{"formula": "triclinic BGaO5Si", "sg": "P1", "xc": "r²SCAN", "ΔH_f [eV per atom]": -2.5}
{"formula": "monoclinic chromium titanium oxide CrTiO4", "sg": "P21/c", "xc": "r²SCAN", "ΔH_f [eV per atom]": -2.7}
{"formula": "monoclinic InMoO6", "sg": "P21/m", "xc": "r2SCAN+rVV10", "ΔH_f [eV per atom]": -1.5}
{"formula": "Be3CrN4", "sg": "Pmn21", "xc": "r²SCAN", "ΔH_f [eV per atom]": -0.8}
{"formula": "triclinic Cu7Ge3Ni2P10", "sg": "P1", "case": "ISPIN = 1", "xc": "r2SCAN+rVV10", "ΔH_f [eV per atom]": -0.1}
{"formula": "trigonal indium sulfide (In2S3)", "sg": "P3m1", "case": "ISPIN = 1", "xc": "r2SCAN+rVV10", "ΔH_f [eV per atom]": -0.7, "experiment": "In2S3 (I41/amd): formation enthalpy = -356 kJ/mol"}
{"formula": "BaY2MnHPO2F2", "sg": "P63mc", "xc": "r²SCAN", "ΔH_f [eV per atom]": -2.8}
{"formula": "Mg4InPSe4", "sg": "P63mc", "xc": "r2SCAN+rVV10", "ΔH_f [eV per atom]": -1.2}
{"formula": "monoclinic indium aluminum arsenide InAl2As3", "sg": "Cc", "xc": "r2SCAN+rVV10", "ΔH_f [eV per atom]": -0.5}
{"formula": "monoclinic nickel selenide NiSe4", "sg": "P21", "xc": "r2SCAN+rVV10", "ΔH_f [eV per atom]": -0.2}
{"formula": "orthorhombic Be2GeN2O", "sg": "Pmc21", "xc": "r²SCAN", "ΔH_f [eV per atom]": -1.5}
{"formula": "orthorhombic zirconium oxide Zr2O", "sg": "Pnnm", "xc": "r²SCAN", "ΔH_f [eV per atom]": -2.0}
{"formula": "tetragonal AlFe3Li4Mn8O16", "sg": "P-4m2", "xc": "r2SCAN+U", "ΔH_f [eV per atom]": -2.1}
{"formula": "monoclinic calcium nickel tin nitride CaNiSnN2", "sg": "P21/m", "xc": "r²SCAN", "ΔH_f [eV per atom]": -0.4}
{"formula": "rhombohedral thorium gold arsenide Th4AuAs3", "sg": "R-3m", "xc": "r2SCAN+rVV10", "ΔH_f [eV per atom]": -1.3}
{"formula": "orthorhombic aluminum germanide Al6Ge", "sg": "Cmcm", "xc": "r²SCAN", "ΔH_f [eV per atom]": 0.2}